DFT results

Task: estimate the r2SCAN+D3(BJ) result for an ultrathin sheet of Hf₄PtS₁₀ (C2/m) (N = 2 layers).
Answer: energy of cleavage 0.36 J/m^2

Task: estimate the r2SCAN+D3(BJ) result for an ultrathin sheet of Hf₃S₂SeTe₃ (R3) (thickness 1 layer).
Answer: energy of cleavage 0.33 J/m^2

Task: estimate the r2SCAN+D3(BJ) result for an ultrathin sheet of Ga₄TeSeS₂ (Pm) (N = 2 layers).
Answer: energy of cleavage 0.25 J/m^2

Task: estimate the r2SCAN+D3(BJ)-ATM result for an ultrathin sheet of WMo₂ReSe₈ (Pm) (N = 3 layers).
Answer: energy of cleavage 0.34 J/m^2

Task: estimate the r2SCAN+rVV10 result for a sheet of Fe2Te (P-3m1) (2 layers) (remark: doubtful).
Answer: energy of cleavage 0.42 J/m^2

Q: What does HSE06+D3 give for an ultrathin sheet of zirconium diselenide (R3̄m) (N = 2 layers)?
A: The energy of cleavage is 0.23 J/m^2.

Q: What does PET-MAD-S 1.6+D3(BJ) (machine-learned potential) give for an ultrathin sheet of ReSTe (P1̄) (N = 3 layers)?
A: The energy of cleavage is 0.35 J/m^2.

Q: What does rVV10 give for an ultrathin sheet of Hf₂S₃Te (Pm) (N = 2 layers)?
A: The energy of cleavage is 0.36 J/m^2.

Q: What does optPBE-vdW give for a sheet of SiSbTe3 (R-3) (4 layers)?
A: The energy of cleavage is 0.31 J/m^2.

Q: What does r2SCAN+D3(BJ) give for an ultrathin sheet of HfSnSe₄ (P2₁/m) (N = 2 layers)?
A: The energy of cleavage is 0.32 J/m^2.

Q: What does rVV10 give for an ultrathin sheet of InSbS₃ (C2/m) (thickness 1 layer)?
A: The energy of cleavage is 0.34 J/m^2.

Task: estimate the r2SCAN+D3(BJ)-ATM result for an ultrathin sheet of Sn₄GeSe₁₀ (C2/m) (thickness 1 layer).
Answer: energy of cleavage 0.24 J/m^2

Q: What does HSE06+D3 give for an ultrathin sheet of ScSCl (Pmmn) (N = 2 layers)?
A: The energy of cleavage is 0.19 J/m^2.

Q: What does DFT-LDA give for an ultrathin sheet of CdSn₇O₈ (Pmm2) (thickness 1 layer)?
A: The energy of cleavage is 0.58 J/m^2.

Q: What does rVV10 give for a sheet of Sn3TeSe8 (R-3m) (1 layer)?
A: The energy of cleavage is 0.36 J/m^2.

Task: estimate the r2SCAN+D3(BJ) result for an ultrathin sheet of rhenium ditelluride (P1̄) (thickness 1 layer).
Answer: energy of cleavage 0.40 J/m^2

Task: estimate the optB88-vdW result for an ultrathin sheet of Hf₃Se₂ (I4/mmm) (N = 2 layers).
Answer: energy of cleavage 0.52 J/m^2

Task: estimate the HSE06+D3 result for a sheet of GaSBr (Pmn21) (1 layer).
Answer: energy of cleavage 0.15 J/m^2

Q: What does rVV10 give for an ultrathin sheet of tellurium trioxide (C2/m) (N = 3 layers)?
A: The energy of cleavage is 0.33 J/m^2.

Q: What does r2SCAN+D3(BJ) give for an ultrathin sheet of H₃OBr (R3m) (N = 3 layers)?
A: The energy of cleavage is 0.24 J/m^2.

Q: What does HSE06+D3 give for an ultrathin sheet of InSbSe₃ (Cmc2₁) (thickness 1 layer)?
A: The energy of cleavage is 0.21 J/m^2.

Q: What does SevenNet-l3i5+D3(BJ) (machine-learned potential) give for an ultrathin sheet of Te₂SeO₇ (Pmn2₁) (N = 2 layers)?
A: The energy of cleavage is 0.72 J/m^2.

Q: What does r2SCAN+D3(BJ) give for a sheet of WSTe (R3m) (2 layers)?
A: The energy of cleavage is 0.48 J/m^2.

Q: What does DFT-LDA give for an ultrathin sheet of MgSnGe₂O₆ (R3) (thickness 1 layer) (remark: doubtful: this method may have relaxed the cell to another structure than the given one)?
A: The energy of cleavage is 0.16 J/m^2.

Q: What does PET-MAD-S 1.6+D3(BJ) (machine-learned potential) give for an ultrathin sheet of 1T-hafnium diselenide (P3̄m1) (N = 4 layers)?
A: The energy of cleavage is 0.34 J/m^2.

Task: estimate the PET-MAD-S 1.6+D3(BJ) (machine-learned potential) result for an ultrathin sheet of Zr₂S₃Se (Pmn2₁) (thickness 1 layer).
Answer: energy of cleavage 0.33 J/m^2

Task: estimate the PET-MAD-S 1.6+D3(BJ) (machine-learned potential) result for an ultrathin sheet of SrBiSe₂F (P4/nmm) (N = 2 layers).
Answer: energy of cleavage 0.60 J/m^2

Q: What does SevenNet-l3i5+D3(BJ) (machine-learned potential) give for an ultrathin sheet of SnHgSe₂ (R3m) (N = 2 layers)?
A: The energy of cleavage is 0.38 J/m^2.

Task: estimate the r2SCAN+D3(BJ) result for an ultrathin sheet of AgBrCl (Cm) (N = 2 layers).
Answer: energy of cleavage 0.27 J/m^2

Q: What does DFT-LDA give for an ultrathin sheet of AsSeCl (P6₃mc) (N = 2 layers)?
A: The energy of cleavage is 0.26 J/m^2.

Q: What does r2SCAN+D3(BJ) give for a sheet of Hf3PtSe8 (C2/m) (2 layers)?
A: The energy of cleavage is 0.37 J/m^2.

Q: What does SevenNet-l3i5+D3(BJ) (machine-learned potential) give for a sheet of SrBi2O4 (R-3m) (2 layers)?
A: The energy of cleavage is 0.40 J/m^2.